formula, symmetry, system, functional, remark, formation energy [eV]
Ag₂CdSiTe₄, I-42m, "neutral Te vacancy (V(Te)), Te-rich regime", r2SCAN+rVV10, -, 1.82
Cu3WO6, Pa-3, "neutral O vacancy, site 24d at 0.09 0.72 0.7, O-rich", r2SCAN, -, 2.99
TaNiAs, Pnma, "neutral Ni vacancy, Ni-rich", r2SCAN, -, 0.17
ordered ZnSe₀.₇₅S₀.₂₅, R3m, "neutral S vacancy (V(S)), S-rich regime", r2SCAN, -, 4.01
KCeSiS₄, P2₁/m, "neutral S vacancy (V(S)), 4f site (0.5, 0.0, 0.23), under S-rich conditions", r2SCAN+rVV10, -, 2.94
Y₂BiO₂, I4/mmm, "neutral O vacancy (V(O)), O-rich regime", r2SCAN, -, 6.40
MnCoP, Pnma, "neutral Co vacancy (V(Co)), Co-rich regime", r2SCAN, -, 1.29
SrMg(SO₄)₂, R-3, "neutral Mg vacancy (V(Mg)), Mg-rich regime", r2SCAN, -, 11.20
LaFe4P12, Im-3, "neutral P vacancy, P-rich", r2SCAN, -, 2.59
Zr3SnO8, I-42m, "neutral O vacancy, site 8i at 0.24 0.24 0.4, O-rich", r2SCAN, "Another defect let the crystal relax to a form that is 2 meV per atom lower, so the crystal is unstable at 0 K", 3.63
CuSbAs₂, I-42d, "neutral Sb vacancy (V(Sb)), Sb-rich regime", r2SCAN+rVV10, ends as As on Sb's site beside a vacancy of As, 0.55
LiSmCu₂P₂, P-3m1, "neutral P vacancy (V(P)), P-rich regime", r2SCAN, -, 3.30
Sr₅Nb₄O₁₅, P-3c1, "neutral Nb vacancy (V(Nb)), Wyckoff position 4c at (0, 0, 0.09), Nb-rich limit", r2SCAN, -, 12.75
Nd2GeO5, P21/c, "neutral Nd vacancy, site 4e at 0.03 0.13 0.23, Nd-rich", r2SCAN, -, 12.44
ordered Cd₀.₇₅Zn₀.₂₅Te, P-43m, "neutral Te vacancy (V(Te)), Te-rich regime", r2SCAN+rVV10, -, 2.64
B19 VPt, Pmma, "neutral vanadium vacancy (Vac(V)), V-rich regime", r2SCAN, -, 2.67
Cu₂(PO₄)F, C2/c, "neutral P vacancy (V(P)), P-rich regime", r2SCAN, -, 11.32
ordered Ge₀.₃₁₂₅Si₀.₆₈₇₅, P1, "neutral Ge vacancy (V(Ge)), under Ge-rich growth conditions, 1a site at x = 0.49, y = 0.43, z = 0.69", r2SCAN, -, 3.48
ZnBe₂Se₃, Cc, "neutral Se vacancy (V(Se)), under Se-rich growth conditions, 4a site at x = 0.14, y = 0.1, z = 0.39", r2SCAN, -, 3.85
zincblende indium phosphide, -, "neutral P vacancy (V(P)), P-rich regime", r2SCAN+rVV10, -, 3.15
ZnInAlO₄, Cmcm, "neutral O vacancy (V(O)), 8f position, fractional coordinates 0, 0.24, 0.52, oxygen-rich environment", r2SCAN, -, 5.20
α-sodium closo-dodecaborate, -, "neutral H vacancy (V(H)), 4e site (0.0, 0.05, 0.62), under H-rich conditions", r2SCAN, -, 2.12
fersmite (calcium metaniobate), -, "neutral O vacancy (V(O)), under oxygen-rich conditions, 8d position at fractional coordinates 0.09, 0.1, 0.6", r2SCAN, -, 5.78
LaRu₄B₄, P4₂/n, "neutral B vacancy (V(B)), B-rich regime", r2SCAN, -, 2.54
Zr₄Pt₂N, Fd-3m, "neutral Zr vacancy (V(Zr)), 48f position, fractional coordinates 0.44, 0.12, 0.12, zirconium-rich environment", r2SCAN, -, 3.63
AgBi₆S₉, C2/m, "neutral S vacancy (V(S)), 4i, frac. coords. 0.28 0 0.62, μ_S at the S-rich limit", r2SCAN+rVV10, ends as Bi on S's site beside a vacancy of Bi, 0.37
columbite-type magnesium metavanadate, Pbcn, "neutral Mg vacancy (Vac(Mg)), Mg-rich regime", r2SCAN, -, 9.36
SrCaSn2O6, Pmn21, "neutral Sr vacancy, Sr-rich", r2SCAN, -, 10.21
As₂Se₂S, C2/m, "neutral S vacancy (V(S)), S-rich regime", r2SCAN+rVV10, -, 1.17
enargite Cu₃AsS₄, -, "neutral S vacancy (V(S)), under S-rich growth conditions, 2a site at x = 0, y = 0.16, z = 0.37", r2SCAN, -, 0.90
orthorhombic tin selenide, Pnma, "neutral Sn vacancy (V(Sn)), Sn-rich regime", r2SCAN+rVV10, -, 1.87
Ca2MgO3, P-3m1, "neutral Ca vacancy, Ca-rich", r2SCAN, -, 8.73